Crystal; Space group; Case; lab value; Functional; Remark; Result
orthorhombic PbSiO4; Cmmm; -; -; LDA; -; V/N 10.6 Å³ per atom
rhombohedral Al2TiLaO6; R32; -; -; MACE-MPA-0 (machine-learned potential); without LO-TO splitting; maximum zone-center phonon frequency (no LO-TO splitting) 770 1/cm
HfTa2WC4; R3m; -; -; MACE-MPA-0 (machine-learned potential); -; B0 360 GPa
Na2FeO3; Cmc21; -0.5% biaxial strain in the (001) plane; -; SevenNet-0 (machine-learned potential); -; "total energy per atom referenced to zero strain 0.122 meV per atom; average in-plane normal stress (+ tensile, − compressive) -0.260 GPa"
rhombohedral GaLiCs2Cl6; R-3m; -; -; PBE; -; harmonic average of the effective mass of holes over crystal directions 1.658 mₑ
trigonal Cr2AgK3O8; P-3m1; -; -; PET-OMat-S+D3(BJ) (machine-learned potential); without LO-TO splitting; maximum zone-center phonon frequency (no LO-TO splitting) 953 1/cm
rhombohedral ordered Cd0.2Zn0.8S0.8Se0.2; R3m; +1.5% biaxial strain in the (0001) plane; -; PET-MAD-S 1.6 (machine-learned potential); -; V/N 21.7 Å³ per atom
rhombohedral CsIF2; R-3m; -; -; PBEsol; -; lowest ω_opt(Γ) (< 0 if imaginary) 41.44 1/cm
orthorhombic AlB3N4; Amm2; -; -; HSE06; -; calculated band gap 3.97 eV
zinc-blende AlP; -; +1.6% biaxial strain in the (111) plane, other dimensions held; -; PBEsol; -; electron band mass 0.33 mₑ
tetragonal SnPbO2; P4mm; +1% uniaxial strain along [001]; -; PBE+D3(BJ); -; V/N 18.8 Å³ per atom
SnGeSi4N8; Pm; +2.4% uniaxial strain along [100]; -; PET-OMAD-S (machine-learned potential); -; V/N 11.8 Å³ per atom
rhombohedral CrNaSe2; R-3m; +1% biaxial strain in the (0001) plane; -; mBJ; -; calculated band gap 1.75 eV
cubic Ru2NbTi; Fm-3m; -; -; r2SCAN; -; "isotropic Poisson ratio (VRH) 0.347; isotropic aggregate VP 6.113 km/s; polycrystalline transverse sound velocity 2.955 km/s; Debye temperature (elastic) 399.9 K"
wurtzite InSb; -; +1% biaxial strain in the (11-20) plane, other dimensions held; -; MACE-MPA-0 (machine-learned potential); -; "total energy per atom referenced to zero strain 2.018 meV per atom; average in-plane normal stress (+ tensile, − compressive) 0.880 GPa"
w-BN; -; -; BN (phase not stated): static permittivity 7.1 (298 K, from infrared measurement); LDA; -; εs 6.7
orthorhombic ordered Ta0.25Nb0.75C; Pmm2; +3.6% biaxial strain in the (100) plane; -; PET-MAD-S 1.6 (machine-learned potential); -; V/N 12.2 Å³ per atom
hexagonal Fe4MnTa; P-6m2; -; -; MACE-MPA-0 (machine-learned potential); -; B0 154 GPa
CeB3C3; R3m; -; -; PET-OMat-S (machine-learned potential); -; lowest ω_opt(Γ) (< 0 if imaginary) -100.4 1/cm
hexagonal Ti6BSn2; P-62m; -; -; PBE; -; V/N 17.0 Å³ per atom
orthorhombic Ni2RuSi6; Immm; -; -; LAK; -; density of electronic states g(E) within roughly 0.2 eV on either side of the Fermi level 0.210 states/eV per atom
orthorhombic Hf2SnBaO6; Amm2; +1.5% uniaxial strain along [100], other dimensions held; -; PBE; -; "average nearest-neighbor distance ⟨dNN⟩ 2.166 Å; smallest first-neighbour distance of barium 2.881 Å; maximum distance from Ba to its first-shell neighbors 3.093 Å"
rhombohedral AlIn2N3; R3; -; -; SevenNet-l3i5 (machine-learned potential); -; formation energy from the elements -0.38 eV/atom
Mn3GaN; Pm-3m; no spin; -; PBE; doubtful: it includes the strain energy of another functional's geometry; energy relative to the FM-initialized state 128.8 meV per Mn atom
ZrTiI8; C2; -; -; PBE+D3(BJ); -; V/N 37.6 Å³ per atom
orthorhombic CuAuLa2Se4; Pma2; -1.2% biaxial strain in the (001) plane; -; PBEsol; -; "harmonic average of the effective mass of holes over crystal directions 0.827 mₑ; total energy per atom referenced to zero strain 1.918 meV per atom; average in-plane normal stress (+ tensile, − compressive) -1.075 GPa"
CsRbI2; P-3m1; on the lattice of CsRbBr2; -; MACE-MPA-0 (machine-learned potential); -; lowest ω_opt(Γ) (< 0 if imaginary) 62.76 1/cm
orthorhombic Al4RhNi2Co; Pmmm; -; -; SCAN; -; density of electronic states g(E) within roughly 0.2 eV on either side of the Fermi level 0.481 states/eV per atom
rhombohedral ordered Cd0.5Hg0.5S; R3m; -; -; PET-OMat-S (machine-learned potential); -; B0 51 GPa
rhombohedral BiGaPd3S2; R-3m; -3% biaxial strain in the (10-10) plane; -; PBE; -; "density of electronic states g(E) within roughly 0.2 eV on either side of the Fermi level 0.425 states/eV per atom; total energy per atom referenced to zero strain 10.97 meV per atom; average in-plane normal stress (+ tensile, − compressive) -2.983 GPa"
TeSe3; P4/mmm; +1.6% uniaxial strain along [001], other dimensions held; -; LDA; -; lowest ω_opt(Γ) (< 0 if imaginary) 62.63 1/cm
MoSe2; -; nanosheet, +2% uniaxial strain in its plane, at right angles to a shortest lattice vector; -; PET-OMAD-S (machine-learned potential); -; lowest ω_opt(Γ) (< 0 if imaginary) 161.1 1/cm